DFT results

| Compound | Method | Remark | Distance to the nearest Cu atom (at the easiest hop's saddle) [Å] | Height above the clean surface's outermost atom (at the easiest hop's saddle) [Å] | Bader charge (at the easiest hop's saddle) [e] | Magnitude of its Hirshfeld spin moment (at the easiest hop's saddle) [μB] |
|---|---|---|---|---|---|---|
| single W adatom on the Cu(111) surface alloy with 25 at.% Al in the outermost layer | r2SCAN+rVV10 | functionals disagree on its spin; the added element's arrangement is assumed | 2.39 | 1.83 | -0.17 | 3.47 |